The point defect S$_\text{P}$ in LaSi$_{2}$P$_{6}$ (#36) (8b (0.21 0.12 0.04), allowed μ$_{i}$ giving the lowest defect E$_{form}$) was studied in r2SCAN with HSE06 band edges, where its E$_{form}$ at the VBM (q = +1) equals 0.32 eV and its E$_{form}$ at the VBM (q = -1) equals 2.85 eV.